First-principles data

Crystal	System	Functional	Remark	ΔE_seg,FS from substitutional bulk Rh, minimum-energy site on either fracture surface, negative if bound [eV]
Ta at the Σ5 (001) twist grain boundary in fcc Rh	area per solute atom of 0.72 nm²	r2SCAN	not checked against measurements	-0.42